First-principles data

crystal & case & theory & remark & stable charge state q at E$_F$ = E$_V$ (GaN) [e] & q (E$_F$ at GaN CBM) [e] \\
\hline
nitrogen vacancy near the Si$_3$N$_4$/GaN(1$\bar{1}$00) interface & within a-Si$_3$N$_4$, 1.3 Å beyond interface 2, first shell of 3 Si & HISS & one site in one model; shallow levels aren't counted; the defect moves or rebonds away from this site & 3 & 1 \\